bare Ru(0001), reaction RuCp2 → C10H9Ru* + H* (by C-H scission; RuCp2 = bis(cyclopentadienyl)ruthenium) at a full inhibitor layer of ethanol (bound by EtOH → C2H5O* + ½ H2; 5.7 per nm²), 1.57 nm² cell by r²SCAN+rVV10 (remark: an unconfirmed saddle; the inhibitors move aside, over an unknown barrier) => Bader charge of the reacting Ru atom at the transition state 0.09 e, Bader charge of the reacting C atom at the transition state -0.28 e, Bader charge of the reacting H atom at the transition state -0.02 e